Simulation summary

| crystal | case | functional | remark | Bader charge of the reacting Cu atom at the transition state [e] | Bader charge of the reacting C atom at the transition state [e] | Bader charge of the reacting H atom at the transition state [e] |
|---|---|---|---|---|---|---|
| bare Cu(100) slab | reaction Ru(EtCp)2 → C14H17Ru* + H* (by C-H scission; Ru(EtCp)2 = bis(ethylcyclopentadienyl)ruthenium) at a full inhibitor layer of butanethiol (bound by BuSH → C4H9S* + ½ H2; 5.9 per nm²), less one molecule per cell,, 1.01 nm² cell | r2SCAN+rVV10 | the reference layer relaxed to a lower form | 0.36 | -0.17 | -0.08 |